DFT results

Q: What does r²SCAN give for CoZr6N4 (Cmcm)?
A: The average Bader charge of Co is -2.14 e, the average Bader charge of Zr is 1.66 e and the average Bader charge of N is -1.95 e.

Task: estimate the r²SCAN result for Al9Ni3Zr2 (C2/c).
Answer: average Bader charge of Zr 1.06 e, average Bader charge of Ni -3.25 e and average Bader charge of Al 0.85 e

Q: What does r2SCAN+U give for TlMnNpCl6 (P-31c)?
A: The average Bader charge of Tl is 0.80 e, the average Bader charge of Mn is 1.47 e, the average Bader charge of Np is 2.12 e and the average Bader charge of Cl is -0.73 e.

Q: What does r2SCAN+rVV10 give for CrScK2Se4 (P2/m)?
A: The average Bader charge of K is 0.78 e, the average Bader charge of Sc is 1.82 e, the average Bader charge of Cr is 1.31 e and the average Bader charge of Se is -1.17 e.

Task: estimate the r²SCAN result for AlZn2La3 (P-3m1).
Answer: average Bader charge of La 1.10 e, average Bader charge of Zn -1.01 e and average Bader charge of Al -1.28 e

Q: What does r2SCAN+U give for FeNa2TeO6 (R3)?
A: The average Bader charge of Na is 0.89 e, the average Bader charge of Fe is 1.97 e, the average Bader charge of Te is 3.40 e and the average Bader charge of O is -1.19 e.

Q: What does r2SCAN+U+rVV10 give for Mn3PbBr8 (R-3m)?
A: The average Bader charge of Pb is 1.17 e, the average Bader charge of Mn is 1.36 e and the average Bader charge of Br is -0.65 e.

Task: estimate the r²SCAN result for ε-vanadium oxyphosphate (Cc).
Answer: average Bader charge of V 2.38 e, average Bader charge of P 3.91 e and average Bader charge of O -1.26 e

Q: What does r²SCAN give for ZnCo2V (P4/mmm)?
A: The average Bader charge of V is 1.02 e, the average Bader charge of Co is -0.55 e and the average Bader charge of Zn is 0.07 e.

Task: estimate the r²SCAN result for HfNb5 (Cmmm).
Answer: average Bader charge of Hf 0.71 e and average Bader charge of Nb -0.14 e

Task: estimate the r²SCAN result for TbK2IO6 (Fm-3m).
Answer: average Bader charge of K 0.85 e, average Bader charge of Tb 2.25 e, average Bader charge of I 3.72 e and average Bader charge of O -1.28 e

Task: estimate the r2SCAN+rVV10 result for AgPSe2 (P212121).
Answer: average Bader charge of Ag 0.32 e, average Bader charge of P 0.37 e and average Bader charge of Se -0.35 e

Q: What does r²SCAN give for ZnCo6Hf5 (Immm)?
A: The average Bader charge of Hf is 1.42 e, the average Bader charge of Co is -1.17 e and the average Bader charge of Zn is -0.05 e.

Task: estimate the r²SCAN result for InZn4Mg (F-43m).
Answer: average Bader charge of Mg 1.55 e, average Bader charge of Zn -0.36 e and average Bader charge of In -0.13 e

Q: What does r2SCAN+rVV10 give for C11H7Cl3N2O (P-1)?
A: The average Bader charge of C is 0.30 e, the average Bader charge of H is 0.17 e, the average Bader charge of O is -1.22 e, the average Bader charge of N is -1.31 e and the average Bader charge of Cl is -0.21 e.

Q: What does r2SCAN+U give for Mn2O4B (P21/c)?
A: The average Bader charge of Mn is 1.71 e, the average Bader charge of B is 2.41 e and the average Bader charge of O is -1.46 e.

Q: What does r2SCAN+rVV10 give for Er7IrI12 (R-3)?
A: The average Bader charge of Er is 1.68 e, the average Bader charge of Ir is -3.35 e and the average Bader charge of I is -0.70 e.

Q: What does r2SCAN+rVV10 give for C16H28MnN10O10 (P-1)?
A: The average Bader charge of Mn is 1.58 e, the average Bader charge of C is 0.65 e, the average Bader charge of O is -1.29 e, the average Bader charge of N is -0.86 e and the average Bader charge of H is 0.34 e.

Q: What does r2SCAN+U+rVV10 give for VAgCl5 (C2/c)?
A: The average Bader charge of Ag is 0.55 e, the average Bader charge of V is 1.86 e and the average Bader charge of Cl is -0.48 e.

Task: estimate the r²SCAN result for ZrHfGe4 (Amm2).
Answer: average Bader charge of Hf 1.52 e, average Bader charge of Zr 1.47 e and average Bader charge of Ge -0.75 e

Task: estimate the r²SCAN result for TiTa5W4 (P4/mmm).
Answer: average Bader charge of Ti 0.90 e, average Bader charge of Ta 0.42 e and average Bader charge of W -0.75 e

Q: What does r²SCAN give for Y2B3C2 (Cmmm)?
A: The average Bader charge of Y is 1.75 e, the average Bader charge of B is 0.64 e and the average Bader charge of C is -2.70 e.

Q: What does r2SCAN+rVV10 give for Bi2Te2S (P21/m)?
A: The average Bader charge of Bi is 0.98 e, the average Bader charge of Te is -0.57 e and the average Bader charge of S is -0.82 e.

Task: estimate the r²SCAN result for GaFe2MoN (P4/mmm).
Answer: average Bader charge of Mo 0.71 e, average Bader charge of Fe 0.49 e, average Bader charge of Ga -0.14 e and average Bader charge of N -1.55 e

Q: What does r²SCAN give for Pd3Hf (R-3m)?
A: The average Bader charge of Hf is 1.85 e and the average Bader charge of Pd is -0.62 e.

Q: What does r²SCAN give for Ga3ZnAg2 (C2/m)?
A: The average Bader charge of Ag is -0.19 e, the average Bader charge of Zn is 0.11 e and the average Bader charge of Ga is 0.09 e.

Q: What does r²SCAN give for CuMg3Ca (Cmmm)?
A: The average Bader charge of Ca is 1.28 e, the average Bader charge of Mg is 0.66 e and the average Bader charge of Cu is -3.25 e.

Task: estimate the r2SCAN+rVV10 result for Mn4LaSe8 (R-3m).
Answer: average Bader charge of La 1.87 e, average Bader charge of Mn 1.20 e and average Bader charge of Se -0.83 e

Task: estimate the r²SCAN result for Cu2YCaSi4 (Amm2).
Answer: average Bader charge of Ca 1.37 e, average Bader charge of Y 1.68 e, average Bader charge of Cu -0.57 e and average Bader charge of Si -0.48 e

Q: What does r2SCAN+rVV10 give for Ga2AlTe3 (C2/m)?
A: The average Bader charge of Ga is 0.49 e and the average Bader charge of Te is -0.77 e.

Q: What does r²SCAN give for NiCo3Sc2 (R-3m)?
A: The average Bader charge of Sc is 1.48 e, the average Bader charge of Co is -0.69 e and the average Bader charge of Ni is -0.90 e.

Task: estimate the r2SCAN+U result for VCsP2O7 (P21/c).
Answer: average Bader charge of Cs 0.91 e, average Bader charge of V 2.09 e, average Bader charge of P 3.88 e and average Bader charge of O -1.54 e